1. monoclinic C7H4Cl2O [#4]: HISS mean electron effective mass 3.34 m_e
2. AlPO2Se2 [P1]: r2SCAN+D3(BJ) mean electron effective mass 0.88 m_e
3. hexagonal CaCdOS [#186], uniaxial [0001] strain of +0.5%: PBEsol mean electron effective mass 0.25 m_e
4. trigonal CSi [#156], +2.25% shear deformation between [11-20] and [0001]: MVS mean electron effective mass 0.35 m_e; vs expt.: unstrained CSi (phase not stated): electron mass = 0.6 m_e